DFT results

r²SCAN gives cubic Ir<sub>2</sub>S<sub>4</sub>Zn (Fd-3m) a magnetic moment of 0.00 μ_B/atom.
r2SCAN+rVV10 gives KZrTe2 (R-3m) a magnetic moment of 0.11 μ_B/atom.
r²SCAN gives neodymium nickel carbide (NdNiC2) (Amm2) (remark: 4f moments left out) a magnetic moment of 0.00 μ_B/atom.
r2SCAN+rVV10 gives Ta2NbBi (I4/mmm) a magnetic moment of 0.00 μ_B/atom.
r²SCAN predicts that orthorhombic barium pyroarsenate (Pnma) has a magnetic moment of 0.00 μ_B/atom.
r2SCAN+rVV10 gives cubic magnesium scandium sulfide (Fd-3m) a magnetic moment of 0.00 μ_B/atom.
r²SCAN gives hexagonal C<sub>4</sub>Mo<sub>3</sub>Tc (P-6m2) a magnetic moment of 0.00 μ_B/atom.
r2SCAN+rVV10 gives rhombohedral BLuN<sub>2</sub> (R-3m) a magnetic moment of 0.00 μ_B/atom.
r²SCAN gives hexagonal AcAl<sub>4</sub>Er (P6/mmm) (remark: 4f moments left out) a magnetic moment of 0.00 μ_B/atom.
r2SCAN+rVV10 predicts that orthorhombic P<sub>2</sub>SnSr<sub>2</sub> (Pnma) has a magnetic moment of 0.00 μ_B/atom.
r²SCAN gives tetragonal Ir<sub>2</sub>P<sub>2</sub>Pr (P4/nmm) (remark: 4f moments left out) a magnetic moment of 0.00 μ_B/atom.
r²SCAN predicts that ZnP2H4 (I-42d) has a magnetic moment of 0.00 μ_B/atom.